Calculated properties

Within HSE06 (partly with r2SCAN force constants) + T-matrix and Boltzmann transport, Mg on C's site in C (space group Fd-3m) (neutral, 2 unpaired electrons) (remark: the same calculation in r2SCAN missed its lab check; leaves out scattering by the defect's spin or reorientation; rough, as it's largely extrapolated to long waves; rough, as its spin state depends on the k-points; rough, as a distortion around the defect is nearly unstable) is found to have a κ_lat(300 K) at a defect concentration of 1×10²¹ cm⁻³ of 70.0 W/mK.
The Zr-Ca pair (Zr_Y–Ca_Y) in bixbyite Y₂O₃ (ground-state configuration in each charge state) was studied in DD-r2SCAN (remark: not checked against measurements), where its lowest eigenvalue of the elastic dipole tensor in charge state 0 (positive for lattice expansion) equals -6.7 eV, its middle principal value of the elastic dipole tensor P_ij at q = 0 (positive = expands the crystal) equals -5.3 eV and its P_1 in the 0 charge state (elastic dipole principal values ordered P_1 ≥ P_2 ≥ P_3, positive for dilatation of the crystal) equals -3.5 eV.
the Si-Si bond-breaking attack of HF₂⁻(aq) on the SiH₂(SiH₃)-SiH₃ cluster model of silicon (1 extra explicit H2O, etchant concentration 1 mol/L, stepwise via adduct) was studied in DLPNO-CCSD(T)/CBS//B3LYP-D4 plus ωB97M-V/SMD solvation (remark: this method missed its lab check; the change with temperature is unreliable; with so few waters the barrier may be far off), where its log10 of the pseudo-first-order Eyring rate constant per bond in s⁻¹ at 80 °C and 1 mol/L etchant equals -6.5.
Within B3LYP-D4/C-PCM with 12 explicit outer waters, the [Au(NH₂OH)(OH)] species in an aqueous medium (linear, singlet, ligand bound by 1 amine N, protonated at O on N; ligand, in any protonation state: hydroxylamine) is found to have an average distance from gold to the coordinated amino nitrogen of 2.049 Å, a d_avg(Au–OH) of 2.035 Å, a number of hydrogen bonds donated to outer-sphere water molecules of 3 and a hydrogen-bond number N_HB (donor: outer waters, acceptor: solute) of 3.
Within DFT-r2SCAN, an In atom (neighbours O at 2.04, 2.11 and 2.11 Å; nearest metal Zn at 2.97 Å; 1.75 Å from the defect) with the most spin in its sphere at an O vacancy holding one H (charge 0; as H on metal; the missing O was bonded to 2 In and 2 Zn; nearest metals In at 1.7 Å, In at 2.1 Å, Zn at 2.5 Å, Zn at 2.7 Å and Zn at 2.9 Å) in amorphous mixed oxide of indium, gallium and zinc in the atomic proportions 5:1:6 (remark: a learned potential made the glass; it may ionize in a larger cell; this form is never the stable one in HSE06) is found to have a s-orbital spin population in the atom's PAW sphere of 0.137 electrons, a p component of the local spin magnetization in the PAW sphere of 0.096 electrons and a d component of the site-projected spin magnetisation (PAW sphere) of 0.001 electrons.
The reaction In-O + H2 → In-H + H-O of one molecule with one In-O bond in amorphous InGaZnO4 (at one 2.09 Å bond picked for a low transition state, with the attacked In bonded to 5 O, and the leaving O to 1 Zn and 2 In at angles of 93° and 132° to the bond) was studied in r2SCAN+rVV10 (remark: not checked against measurements; a learned potential made the glass; other bonds change too; the search is unsure in glasses with a metal; includes a lasting rearrangement of the glass), where its E(pre-reaction complex) − E(empty glass) − E(free molecule) equals 0.34 eV.
Within transition-state theory with Eckart tunneling on ωB97M-V//ωB97X-D3(BJ), the gas-phase protolysis SiCl2(CH3)(N(CH3)2) + HCl → SiCl3N(CH3)2 + CH4 (remark: this method missed its lab check on rates) is found to have a log10 k_HPL at 100 °C (k in cm³/molecule/s) of -41.1, a log10 k_HPL at 200 °C (k in cm³/molecule/s) of -35.4, a log10 k_HPL at 300 °C (k in cm³/molecule/s) of -31.6 and a log10 k_HPL at 400 °C (k in cm³/molecule/s) of -28.9.
The H-C pair (Hᵢ–C_O) in β-Ga₂O₃ (3-fold Ga-coordinated O site, mean distance 1.91 Å, total magnetic moment 1 μB for q = +2 and 0 μB for q = +1, metastable configuration for q = +1) was studied in HSE06 + one-dimensional multiphonon theory (remark: it has rearranged away from the named sites; one charge is never the lowest (negative U); other routes probably dominate; such values missed their lab check badly, and real capture can be far faster), where its direct MPE electron capture cross section at 300 K (initial charge +2) equals 8.3e-15 cm², its direct MPE electron capture cross section at 150 K (initial charge +2) equals 1.5e-14 cm², its direct MPE electron capture cross section at 450 K (initial charge +2) equals 5.7e-15 cm², its electron capture coefficient C_n at 300 K by direct multiphonon capture, initial charge state +2 equals 1.9e-07 cm³/s and its thermal activation energy of σ_n near 300 K, electron capture at q = +2 equals -0.02 eV.